CsInS3 (No. 14) was studied in PBEsol, where its theoretical density equals 3.493 g/cm3, its mean NN distance equals 2.508 Å, its cell length a equals 7.871 Å, its unit-cell parameter b equals 11.78 Å, its c equals 7.058 Å and its β angle of the conventional unit cell equals 92.21 deg.
Within WC, NbMo3Se8 (No. 187) (remark: doubtful: it includes the strain energy of another functional's geometry) is found to have an E_f of -0.74 eV atom⁻¹.
Within PBEsol, Pb2ZrSnO6 (No. 87) (4 GPa) is found to have a mean atomic volume of 13.4 Å³/atom.
Within LDA, Cd2Bi2Te5 (No. 164) (remark: without LO-TO splitting) is found to have an ω_max(Γ) of 162 cm^-1.
Within HSEsol, KLaTi2O6 (No. 225) (in the unit cell of KLaHf2O6) is found to have a calculated bandgap energy of 2.75 eV.
YAl3N4 (No. 156) (in the unit cell of InAl3N4) was studied in GW (G0W0 from PBE), where its calculated minimum direct band gap equals 3.653 eV.
cubic perovskite PbTiO3 was studied in PBEsol, where its calculated minimum direct band gap equals 1.600 eV.
HfSSe (No. 164) (P-3m1 atomic arrangement with 25% mixed pairs) was studied in optB88-vdW, where its total energy minus that of the P3m1 configuration in which 25% of pairs are unlike equals -2.964 meV atom⁻¹.
Within SevenNet-l3i5 (machine-learned potential), BaSi (Cmcm) (at 0.5 GPa) (remark: without LO-TO splitting) is found to have an ω_max(Γ) of 261 cm^-1.
rock-salt SrO (No. 225) was studied in LDA, where its m_e* equals 0.50 m_0. Experimentally, it has an electron mass of 0.77 m_e (polaron, Hall mobility).
Within PBE, LuTaO4 (No. 65) is found to have a wavenumber of the lowest-lying optical phonon at the Brillouin zone centre (negative if imaginary) of -105.4 cm^-1.
Within HSE06, ordered Mg0.5Cd0.5F2 (No. 65) (-1.5% (010) biaxial strain) is found to have a calculated minimum direct band gap of 6.731 eV.
HoNi2GeC (No. 63) was studied in PBE, where its E_f equals -0.40 eV atom⁻¹.
Within SevenNet-l3i5+D3(BJ) (machine-learned potential), MgCd3Zn2Te6 (P3m1) (+1% biaxial strain in the (0001) plane) is found to have a total energy per atom referenced to zero strain of 1.404 meV atom⁻¹ and an average in-plane normal stress (+ tensile, − compressive) of 0.685 GPa.
Within r2SCAN, zinc-blende GaP (No. 216) is found to have a calculated minimum direct band gap of 2.354 eV. In experiments on GaP (F-43m), the smallest direct gap is 2.74 eV (gap at the Γ point).
SiGa (No. 119) (in the unit cell of SiSn) was studied in PBE, where its density of electronic states g(E) within roughly 0.2 eV on either side of the Fermi level equals 0.584 states/eV per atom and its Fermi-surface average of v_F equals 9.358 10⁵ m/s.